DFT results

Nb₆MoNi (space group I4/mmm) by DFT-r2SCAN -> average partial charge on niobium by Bader partitioning 0.26 e, average partial charge on molybdenum by Bader partitioning -0.70 e, average partial charge on nickel by Bader partitioning -0.89 e